* amorphous In-Ga-Zn-O (In:Ga:Zn = 1:1:4), O atom (bonded to 1 In and 3 Zn at 1.91 to 2.14 Å), undefected host, quenched structure no. 4: LAK on r2SCAN geometries (remark: such values missed their lab check; a learned potential made the glass) ¹⁷O C_Q -3.52 MHz
* CaRhSn₂ (space group Cmcm), crystal structure from r2SCAN, cell edges a, c, b in order of increasing length: PBEsol + Boltzmann transport with a constant mean free path (remark: not checked against measurements) three-axis average of the transverse orbital MR at a field-mean free path product of 100 T nm 2.1 %, three-axis average of the transverse orbital MR at a field-mean free path product of 1000 T nm 43 %, longitudinal orbital MR ratio [ρ(B) − ρ(0)]/ρ(0) at Bℓ = 100 T nm, three-axis mean 0.69 %, longitudinal orbital MR ratio [ρ(B) − ρ(0)]/ρ(0) at Bℓ = 1000 T nm, three-axis mean 12 %
* amorphous Si3N4 with 4.3 NH2 and 4.3 NH per nm², carrying the product of Ru(dmbd)(CO)3 → Ru(dmbd)(CO)2* + CO, H2 adsorbed, 1.16 nm² cell, gas at 10 Pa: transition-state theory on optB88-vdW//r2SCAN+rVV10 (remark: not checked against measurements; one patch of a glass that a learned potential made; the slab has a lower form) log10 of the equilibrium site occupancy (fraction of sites) by the intact molecule at 250 °C, neglecting reactions -7.7
* hydroxylated m-ZrO₂(1̄11), bridging OH coverage 4.5 nm⁻², bis(ethylcyclopentadienyl)ruthenium adsorbed on a full inhibitor layer of ethanol (bound by EtOH + OH* → C2H5O* + H2O; 4.5 per nm²), less one molecule per cell,, at a gas pressure of 10 Pa, in a 1.33 nm² simulation cell: transition-state theory on ωB97M-V//r2SCAN+rVV10 (remark: not checked against measurements; with estimated vibrations) log10 of the equilibrium site occupancy (fraction of sites) by the intact molecule at 250 °C, neglecting reactions -5.0
* amorphous Al₂O₃ with 7.2 OH/nm², functionalized by O-H* + MoOCl₄ → O-MoOCl₃* + HCl, reaction MoOCl3* + H2 → MoHOCl2* + HCl, lateral cell area: 1.11 nm²: r2SCAN+rVV10 (remark: not checked against measurements; one patch of a glass that a learned potential made; the slab has a lower form) ΔE‡ (from the adsorbed state) 1.04 eV, transition-state energy relative to the separated reactants 0.91 eV, reaction energy before product desorption, relative to the separated reactants 0.63 eV, E(separated products) − E(separated reactants) 1.03 eV, reaction energy for desorption of the gaseous product 0.39 eV
* gas-phase formation of SiH₂ClN(CH₃)₂ and AlH(CH₃)₂ from SiH₃N(CH₃)₂ and Al(CH₃)₂Cl via ligand exchange: CCSD(T)//ωB97X-D3(BJ) (remark: not checked against measurements; the saddle lies below the separated products) enthalpy of activation at 298 K (singlet pathway, from separated reactants) 43.7 kJ/mol
* gaseous ReMe4, name: tetramethylrhenium: ωB97M-V//ωB97X-D3(BJ) Re 5d component of the MO emptied upon vertical ionization 88 %, H 1s component of the MO emptied upon vertical ionization 11 %, rms radius of the hole orbital for vertical ionization 1.4 Å
* interstitial Mg atom in phosphosilicate glass with P/Si ratio 1/8, charge state +2, ground-state site in each structural model, averaged over models: DFT (r2SCAN) (remark: the glass is a bond-switching model) Bader charge of Mg 1.78 e, total magnetisation 0 Bohr magnetons